DFT (r2SCAN) gives Gd3Cu2ZnSb4 (I-42d) an atomic volume of 22.7 Å³ per atom.